Calculated properties

formula	space group	system	method	remark	result
Ta₂CN	P-6m2	(11-20) surface, 6.0 Å thick film	BEEF-vdW	-	density of states within about 0.2 eV of the Fermi energy 0.594 states/eV per atom
Ag₅IrCa₆	Cmmm	(100) surface, 7.6 Å thick film	r²SCAN	doubtful	density of states within about 0.2 eV of the Fermi energy 0.448 states/eV per atom
FeNbGe	Pnma	(010) surface, 7.6 Å thick film	vdW-DF	-	density of states within about 0.2 eV of the Fermi energy 0.862 states/eV per atom; spin polarisation in the vicinity of the Fermi level -10.63 %; maximum site-projected spin moment 2.625 μ_B
L10 CoNi	P4/mmm	(110) surface, 6.9 Å film	LDA	-	density of states within about 0.2 eV of the Fermi energy 1.357 states/eV per atom; spin polarisation in the vicinity of the Fermi level -80.42 %; maximum site-projected spin moment 1.791 μ_B
Sc3Rh	Pnma	(010) surface, 8.4 Å film	HSE	-	density of states within about 0.2 eV of the Fermi energy 0.893 states/eV per atom
MoPt2-type Pt₂W	-	(010) surface, 9.9 Å thick film	GGA-PBEsol	-	density of states within about 0.2 eV of the Fermi energy 0.829 states/eV per atom
Al₅CuRh₆	Cmmm	(010) surface, 12.6 Å thick film	SOGGA	-	density of states within about 0.2 eV of the Fermi energy 0.465 states/eV per atom
NiLi₂O₂	-	film with its surfaces parallel to the (0001) planes, thickness ~10 Å, Ag replacing the outermost Li atoms	LDA	-	density of states within about 0.2 eV of the Fermi energy 0.607 states/eV per atom; spin polarisation in the vicinity of the Fermi level 50.66 %; maximum site-projected spin moment 1.051 μ_B
Sn₂Ir₃Ti₂	R3m	(11-20) surface, 8.8 Å thick film	GGA-PBEsol	-	density of states within about 0.2 eV of the Fermi energy 0.528 states/eV per atom
La3CoAl3Sn2	P-62m	-	r²SCAN	-	density of states within about 0.2 eV of the Fermi energy 0.471 states/eV per atom
Bi₂AgNi	P-3m1	-	GGA-PBEsol	-	density of states within about 0.2 eV of the Fermi energy 0.409 states/eV per atom; Fermi velocity averaged over the Fermi surface 6.926 10⁵ m/s; G_H 27.89 GPa; isotropic Young's modulus in the Voigt–Reuss–Hill (VRH) scheme 75.29 GPa; second-order elastic constant C11 121.6 GPa; second-order elastic constant C12 71.55 GPa
Ag4ZnIn2	C2/m	(001) surface, 14.6 Å film	HSE12s	doubtful	density of states within about 0.2 eV of the Fermi energy 0.289 states/eV per atom
Mg3Y3CuGe2	P-62m	(10-10) surface, 18.6 Å film	GGA-PBEsol	-	density of states within about 0.2 eV of the Fermi energy 0.418 states/eV per atom
LaZrCu	Cmcm	-	r2SCAN+D3(BJ)	-	density of states within about 0.2 eV of the Fermi energy 0.926 states/eV per atom
AlRu₃Sc₂	Cmmm	(010) surface, 6.6 Å thick film	GGA-PBEsol	doubtful	density of states within about 0.2 eV of the Fermi energy 1.211 states/eV per atom
Ni₂TiSi₃	I4/mmm	(101) surface, 7.3 Å thick film	optPBE-vdW	-	density of states within about 0.2 eV of the Fermi energy 0.512 states/eV per atom
Pt₃B₂	R-3c	(10-10) surface, 5.1 Å thick film	GGA-PBEsol	doubtful	density of states within about 0.2 eV of the Fermi energy 0.290 states/eV per atom
MoW₂Ta	F-43m	(110) surface, 6.7 Å thick film	r²SCAN	-	density of states within about 0.2 eV of the Fermi energy 0.936 states/eV per atom
Ga₃Mn₂	P4/m	(110) surface, 8.5 Å thick film	HISS	doubtful	density of states within about 0.2 eV of the Fermi energy 0.304 states/eV per atom; spin polarisation in the vicinity of the Fermi level -2.94 %
AlInAg₆	R-3	-	optB86b-vdW	-	density of states within about 0.2 eV of the Fermi energy 0.239 states/eV per atom
GeSeTe	P21/m	sheet, 2 layers	rVV10	-	density of states within about 0.2 eV of the Fermi energy 0.047 states/eV per atom
Sn₄CuCo	P4/mmm	-	GGA-PBEsol	-	density of states within about 0.2 eV of the Fermi energy 0.441 states/eV per atom; G_H 35.05 GPa; isotropic Young's modulus in the Voigt–Reuss–Hill (VRH) scheme 92.96 GPa; second-order elastic constant C11 132.6 GPa; second-order elastic constant C12 80.34 GPa; second-order elastic constant C13 58.63 GPa
V5Cr4	I4/mmm	(110) surface, 6.1 Å film	HSE	-	density of states within about 0.2 eV of the Fermi energy 0.737 states/eV per atom
CoFe	Pm-3m	(110) surface, 7.9 Å film	r²SCAN	-	density of states within about 0.2 eV of the Fermi energy 0.445 states/eV per atom; spin polarisation in the vicinity of the Fermi level -38.82 %; maximum site-projected spin moment 3.148 μ_B; m_L (most magnetic element) 0.055 μ_B
Zn₃Ni₄Ge	I4/mmm	(100) surface, 5.7 Å thick film	LDA	-	density of states within about 0.2 eV of the Fermi energy 0.554 states/eV per atom
Ga₂Ir₂ScMg	P-3m1	(11-20) surface, 8.7 Å thick film	GGA-PBEsol	doubtful	density of states within about 0.2 eV of the Fermi energy 0.441 states/eV per atom
Cu₂PdSc₂	-	film with its surfaces parallel to the (110) planes, ≈12-Å-thick layer, indices in the ordered crystal's lattice basis	r²SCAN	-	density of states within about 0.2 eV of the Fermi energy 0.565 states/eV per atom
HfScGe₄	Amm2	(010) surface, 3.8 Å thick film	HSE	-	density of states within about 0.2 eV of the Fermi energy 0.273 states/eV per atom
Fe₂Si	P-3m1	-	SOGGA	-	density of states within about 0.2 eV of the Fermi energy 0.588 states/eV per atom; spin polarisation in the vicinity of the Fermi level 51.44 %; maximum site-projected spin moment 2.530 μ_B
Ag2Cu7	C2/m	(100) surface, 20.8 Å film	HSE	-	density of states within about 0.2 eV of the Fermi energy 0.221 states/eV per atom
Sn₄NiCo	R-3m	(11-20) surface, 8.7 Å thick film	LDA	doubtful	density of states within about 0.2 eV of the Fermi energy 0.778 states/eV per atom
VNbTa₃	C2/m	(010) surface, 9.1 Å thick film	TASK	-	density of states within about 0.2 eV of the Fermi energy 1.325 states/eV per atom